Formula & Space group & Method & Remark & Result \\
\hline
Ba3CrTi2O9 & C2/m & r2SCAN+U & - & avg. spin mag. moment per Cr (own + induced) 2 μB \\
3R-cuprous chromite & - & r2SCAN+U & - & avg. spin mag. moment per Cr (own + induced) 3 μB \\
Ti$_2$Nb$_5$ & I4/mmm & r²SCAN & - & avg. spin mag. moment per Ti (own + induced) 1.22 μB \\
LiAc$_2$RuO$_6$ & P2$_1$/c & r²SCAN & - & avg. spin mag. moment per Ru (own + induced) 2.92 μB \\
TaFeCoZn & F$\bar{4}$3m & r²SCAN & - & avg. spin mag. moment per Fe (own + induced) 1.47 μB; avg. spin mag. moment per Co (own + induced) 0.96 μB \\
SmCoGe & Pnma & r²SCAN & - & avg. spin mag. moment per Co (own + induced) 1.23 μB \\
CrOF$_3$ (chromium oxide trifluoride) & P4$_1$ & r2SCAN+U & - & avg. spin mag. moment per Cr (own + induced) 1 μB \\
Co$_2$NiAlC & P4/mmm & r²SCAN & With all its spins parallel, the crystal lies 20 meV per spin above this order in r2SCAN, which is far more than in the model. So its spins don't follow the model, and none of these values can be relied on & avg. spin mag. moment per Co (own + induced) 0.82 μB \\
olivine lithium manganese arsenate & - & r2SCAN+U & - & avg. spin mag. moment per Mn (own + induced) 5 μB \\
Ta$_3$V$_3$Pt$_2$ & R32 & r²SCAN & - & avg. spin mag. moment per V (own + induced) 0.78 μB \\
Ti$_4$MnGa$_3$ & Pmm2 & r²SCAN & - & avg. spin mag. moment per Mn (own + induced) 1.77 μB \\
C$_{16}$H$_{28}$CuN$_2$O$_{10}$S$_4$ & P$\bar{1}$ & r2SCAN+rVV10 & - & avg. spin mag. moment per Cu (own + induced) 1 μB \\
Tl2MnBr4 & P21/m & r2SCAN+U+rVV10 & - & avg. spin mag. moment per Mn (own + induced) 5 μB \\
Na$_6$CoSe$_4$ & P6$_3$mc & r²SCAN & - & avg. spin mag. moment per Co (own + induced) 3 μB \\
K2TcBrCl5 & I4mm & r2SCAN+rVV10 & - & avg. spin mag. moment per Tc (own + induced) 3 μB \\
Fr$_2$CoO$_3$ & Cmcm & r²SCAN & - & avg. spin mag. moment per Co (own + induced) 4.5 μB \\
GdCr3(BO3)4 & R32 & r2SCAN+U & - & avg. spin mag. moment per Gd (own + induced) 7 μB; avg. spin mag. moment per Cr (own + induced) 3 μB \\
(NH$_4$)$_2$Fe(C$_2$O$_4$)Cl$_3$·2H$_2$O & P2$_1$/m & r2SCAN+U+rVV10 & - & avg. spin mag. moment per Fe (own + induced) 5 μB \\
LiGdS2 & R-3m & r²SCAN & - & avg. spin mag. moment per Gd (own + induced) 7 μB \\
SmCo2Ge2 & I4/mmm & r²SCAN & - & avg. spin mag. moment per Co (own + induced) 0.90 μB \\
shandite-type Rh$_3$Sn$_2$S$_2$ & - & r²SCAN & - & avg. spin mag. moment per Rh (own + induced) 0.15 μB \\
MnGeOTe & P2$_1$/m & r²SCAN & - & avg. spin mag. moment per Mn (own + induced) 4.72 μB \\
MnSO$_3$ (manganese sulfite) & R$\bar{3}$ & r2SCAN+U & - & avg. spin mag. moment per Mn (own + induced) 5 μB \\
Sc$_2$TiTe$_4$ & C2/m & r²SCAN & - & avg. spin mag. moment per Ti (own + induced) 1.67 μB \\